DFT results

| formula | space group | case | theory | remark | binding energy (positive if they attract) [eV] |
|---|---|---|---|---|---|
| Cu | Fm-3m | Zn_Cu-C_i pair, separated by 4.02 Å, 1 host atom adjacent to both, 6 Cu around C, 108-site supercell | r2SCAN | not checked against measurements | 0.006 |